Crystal; Space group; Functional; Result
tetragonal ordered BeTe₀.₅Se₀.₅; P4̄m2; PBEsol; "ρ 4.793 g/cc; mean nearest-neighbour distance 2.298 angstrom; average nearest-neighbor distance around Te (CN = 4) 2.396 angstrom; average nearest-neighbor distance around Se (CN = 4) 2.266 angstrom"
cubic CsF₆InRbSc; F4̄3m; PBE; "ρ 3.948 g/cc; mean nearest-neighbour distance 2.359 angstrom; lattice parameter along the a axis 9.390 angstrom; average nearest-neighbor distance around Cs (CN = 12) 3.334 angstrom; average nearest-neighbor distance around Rb (CN = 12) 3.334 angstrom"
rhombohedral ordered Mg₀.₅Zn₀.₅Si₀.₅Ge₀.₅O₃; R3; PBE; "ρ 4.888 g/cc; mean nearest-neighbour distance 1.866 angstrom; lattice parameter along the a axis 4.919 angstrom; length of lattice vector c 13.93 angstrom; average nearest-neighbor distance around Si (CN = 6) 1.823 angstrom; average nearest-neighbor distance around Ge (CN = 6) 1.921 angstrom"
orthorhombic CN₃Nb₂Ta₂; Cmm2; PBE; "ρ 11.28 g/cc; mean nearest-neighbour distance 2.230 angstrom; lattice parameter along the a axis 5.760 angstrom; b lattice parameter 5.957 angstrom; length of lattice vector c 5.165 angstrom; average nearest-neighbor distance around N (CN = 6) 2.246 angstrom"
orthorhombic Na₉PSb₂; Immm; PBEsol; "ρ 2.753 g/cc; mean nearest-neighbour distance 3.028 angstrom; lattice parameter along the a axis 5.147 angstrom; b lattice parameter 7.266 angstrom; length of lattice vector c 15.53 angstrom; average nearest-neighbor distance around P (CN = 8) 2.970 angstrom"
triclinic Hf₃O₈W; P1; PBE; "ρ 10.27 g/cc; mean nearest-neighbour distance 2.069 angstrom; lattice parameter along the a axis 5.099 angstrom; b lattice parameter 5.149 angstrom; length of lattice vector c 5.314 angstrom; average nearest-neighbor distance around Hf (CN = 7) 2.148 angstrom"
orthorhombic Cs₂Pt₃Se₄; Fmmm; r2SCAN; "ρ 7.186 g/cc; mean nearest-neighbour distance 2.778 angstrom; lattice parameter along the a axis 6.683 angstrom; b lattice parameter 11.44 angstrom; length of lattice vector c 14.11 angstrom; average nearest-neighbor distance around Pt (CN = 4) 2.477 angstrom"
tetragonal ordered Mg₀.₅Zn₀.₅Se; P4/mmm; PBE; "ρ 5.099 g/cc; mean nearest-neighbour distance 2.720 angstrom; average nearest-neighbor distance around Mg (CN = 6) 2.722 angstrom; average nearest-neighbor distance around Zn (CN = 6) 2.722 angstrom"
Cd2Sn2AsP3; C2; PBE; "ρ 4.854 g/cc; mean nearest-neighbour distance 2.575 angstrom; lattice parameter along the a axis 13.27 angstrom; b lattice parameter 6.018 angstrom; length of lattice vector c 6.051 angstrom; β (conventional cell) 116.9 degrees"
triclinic Al₃AsIn₃P₅; P1; PBE; "ρ 3.799 g/cc; mean nearest-neighbour distance 2.433 angstrom; lattice parameter along the a axis 7.031 angstrom; b lattice parameter 7.031 angstrom; length of lattice vector c 7.809 angstrom; average nearest-neighbor distance around In (CN = 4) 2.578 angstrom"
hexagonal Lu₃Sc₅Te; P6̄2m; r2SCAN; "ρ 6.247 g/cc; mean nearest-neighbour distance 3.105 angstrom; lattice parameter along the a axis 8.617 angstrom; length of lattice vector c 3.627 angstrom; average nearest-neighbor distance around Lu (CN = 11) 3.366 angstrom; average nearest-neighbor distance around Sc (CN = 11) 3.312 angstrom"
NaLi3Ta2Nb2O12; Cm; PBE; "ρ 4.319 g/cc; mean nearest-neighbour distance 1.915 angstrom; lattice parameter along the a axis 13.47 angstrom; b lattice parameter 6.878 angstrom; length of lattice vector c 7.733 angstrom; β (conventional cell) 122.8 degrees"